DFT results

(101) Ta3B2 surface (#127) by r2SCAN → surface energy γ 3.70 J/m²
(102) Zr2Se surface (#62) by r2SCAN → surface energy γ 1.34 J/m²
Th3Ge2 (P4/mbm), (111) surface by r2SCAN → surface energy γ 1.34 J/m²
(30-1) Cu2In2TeS3 surface (#5) by r2SCAN+rVV10 → surface energy γ 0.60 J/m²
AgMg2InTe4 (I-42m), (101) surface by r2SCAN+rVV10 → surface energy γ 0.50 J/m²
Zr6ZnGa (Pm-3), (312) surface by r2SCAN → surface energy γ 1.87 J/m²
(221) TaNi2Ru surface (#123) by r2SCAN → surface energy γ 2.87 J/m²
Gd4Ni3C5 (C2/m), (111) surface by r2SCAN → surface energy γ 1.33 J/m²